Calculated properties

| Compound | Symmetry | Case | Functional | Remark | Charge state with the lowest formation energy at every E$_{F}$ in the gap [e] |
|---|---|---|---|---|---|
| wurtzite GaN | P63mc | Al on Ga's site next to Al on Ga's site | HSE06 | shallow levels aren't counted | 0 |
| diamond cubic Si | - | $\mathrm{As_{Si}}$ | HSE06 | shallow levels aren't counted | 1 |
| zincblende GaAs | - | ($\mathrm{B_{Ga}}$–$\mathrm{Be_{Ga}}$) defect complex | HSE06 | shallow levels aren't counted | -1 |
| InGaZnO$_{4}$ | No. 10 | ($\mathrm{Al_{Zn}}$–$\mathrm{H_{i}}$) defect complex, compositionally ordered alloy | HSE06 | shallow levels aren't counted | 2 |